DFT results

Q: What does transition-state theory on ωB97M-V//r²SCAN+rVV10 give for bis(ethylcyclopentadienyl)ruthenium adsorbed on a full inhibitor layer of butyl(dimethylamino)dimethylsilane (bound by SiMe2(nBu)(NMe2) + H* → SiC6H15* + C2H7N; 0.7 per nm²) on methylated amorphous SiO<sub>2</sub> as a model for SiOCH, with 2.8 Si–CH<sub>3</sub> nm⁻² and 1.4 OH nm⁻² (1.45 nm² supercell, gas pressure 10 Pa) (remark: not checked against measurements; one patch of a glass that a learned potential made; the slab may have a lower form; with estimated vibrations)?
A: The log10 of the equilibrium fractional coverage by the intact molecule, ignoring reactions (250 °C) is -7.5.